Computed values

trigonal Sr<sub>2</sub>CN<sub>2</sub>F<sub>2</sub>(11-20) (No. 164), 6.0 Å thick film by HSE06 → computed band-gap energy 3.48 eV
tetragonal In<sub>2</sub>AlNAs<sub>2</sub>(100) (No. 119), 5.9 Å thick film by HSE06 → computed band-gap energy 0.60 eV
orthorhombic PtSbSe(010) (No. 31), 5.2 Å thick film by PBEsol → computed band-gap energy 0.00 eV
trigonal Ta<sub>2</sub>Nb<sub>2</sub>CN<sub>3</sub>(11-20) (No. 164), 4.6 Å thick film by HSE06 → computed band-gap energy 0.00 eV
orthorhombic UWC<sub>2</sub>(001) (No. 62), 11.0 Å thick film by HSE06 → computed band-gap energy 0.00 eV
tetragonal Hf<sub>2</sub>MnIr (No. 123) by BEEF-vdW → computed band-gap energy 0.00 eV
orthorhombic Hf<sub>2</sub>Zn<sub>2</sub>Ga(100) (No. 65), 10.5 Å thick film by SCAN+rVV10 → computed band-gap energy 0.00 eV
tetragonal IrPtSn<sub>4</sub>(101) (No. 123), 3.7 Å thick film by HSE06 → computed band-gap energy 0.00 eV